We ran r²SCAN-D4/SMD//B3LYP-D4 with no outer waters on the aqueous conversion of [Fe(C2H3O2)(H2O)5]²⁺ (octahedral, sextet, ligand bound by 1 carboxyl O) to [Fe(C2H4O2)(OH)(H2O)4]²⁺ (octahedral, sextet, ligand bound by 1 carboxyl O, protonated at carboxyl O) (balanced by liquid water; ligand, in any protonation state: acetate) (remark: not checked against measurements) and found that its ΔG⦵ at 25 °C is 1.2 kJ/mol.